DFT results

AgCd₂Sc (Fm-3m), using the ScAgZn₂ cell parameters
functional: PBEsol
remark: without LO-TO splitting
highest zone-center phonon frequency: 286 cm-1

HfInPt₂ (P4/mmm)
functional: PET-MAD-S 1.6 (machine-learned potential)
remark: doubtful: it relaxed to a cell whose proportions differ from the given one's by over 8%; without LO-TO splitting
highest zone-center phonon frequency: 187 cm-1